Simulation summary

Re₇Ti (P2/m) was studied in DFT-r2SCAN, where its average nearest-neighbor distance at the 8-coordinate Re site equals 2.686 angstrom.